Simulation summary

Zr₃Hf₂TiGe₂P (Ama2) | optPBE-vdW (remark: doubtful: it includes the strain energy of another functional's geometry) | E − E(Amm2 order, 67% unlike pairs): 3.793 meV/atom
MgCd₂Y₃Au₂Ag (Amm2), Amm2 order with 33% unlike pairs | TM (remark: doubtful: it includes the strain energy of another functional's geometry) | E − E(Amm2 order, 67% unlike pairs): 4.503 meV/atom